At the r2SCAN level, orthorhombic TiSnSi2O8 [Imm2] (remark: doubtful: it includes the strain energy of another functional's geometry) shows an energy relative to the Immm order of -0.077 meV/atom.
According to PBEsol, orthorhombic SnGeSi2O8 [Pmmm] has an energy relative to the Immm order of 14.15 meV/atom.
According to r2SCAN, monoclinic Na3F2Cl [C2/m] has an energy relative to the Immm order of -9.113 meV/atom.
According to SevenNet-l3i5 (machine-learned potential), Sn3GeO8 [Pmm2] has an energy relative to the Immm order of 6.373 meV/atom.
At the MACE-MPA-0 (machine-learned potential) level, orthorhombic Sn3SiO8 [Cmmm] shows an energy relative to the Immm order of -15.39 meV/atom.
According to revPBE, orthorhombic GeSi3O8 [Cmmm] (remark: doubtful: it includes the strain energy of another functional's geometry) has an energy relative to the Immm order of -3.196 meV/atom.
At the r2SCAN level, monoclinic Mg2ZnO3 [C2/m] (remark: doubtful: it includes the strain energy of another functional's geometry) shows an energy relative to the Immm order of 0.906 meV/atom.